Computed values

CuAsO$_2$ in P$\bar{1}$, no. 2, 2D sheet, 1 layer by HSE06+D3(BJ) => calculated E$_{gap}$ 3.1 eV
BaRh2GeP, (100) film, about 8 Å thick, with Ru for the outermost Rh by HSE => calculated E$_{gap}$ 0.0 eV
Bi$_2$AsSe (11$\bar{2}$0) surface in R$\bar{3}$m, no. 166, 10.2 Å film by HISS => calculated E$_{gap}$ 0.0 eV
Bi$_2$VSbO$_8$ in I$\bar{4}$, no. 82 by r²SCAN => calculated E$_{gap}$ 2.7 eV
CaScHf$_2$N$_4$ in Imma, no. 74 by HISS => calculated E$_{gap}$ 0.0 eV
ScTl5S4 in C2/m, sheet, 2 layers by HSE (remark: doubtful: the cells may differ in a second way, such as a distortion that only some of them made, so their differences needn't come from the stated change) => calculated E$_{gap}$ 1.1 eV
LaZrSi in P4/nmm, (100) surface, 6.4 Å film by AM05 => calculated E$_{gap}$ 0.0 eV
Au12In3Sb in Fmm2 by HSE03 => calculated E$_{gap}$ 0.0 eV
CrB-type YGe (100) surface in Cmcm, no. 63, 8.5 Å film by r²SCAN => calculated E$_{gap}$ 0.0 eV [lab value: bulk YGe (Cmcm): band gap = 0 eV (metallic, no gap)]
UCuGe (11$\bar{2}$0) surface in P$\bar{6}$m2, no. 187, 6.1 Å film by LDA => calculated E$_{gap}$ 0.0 eV
Ti$_2$Pt$_2$In (100) surface in P4/mbm, no. 127, 3.7 Å film by HSE => calculated E$_{gap}$ 0.0 eV
PdNiSn$_4$ (010) surface in P2$_1$/c, no. 14, 7.0 Å film by HSE03 => calculated E$_{gap}$ 0.0 eV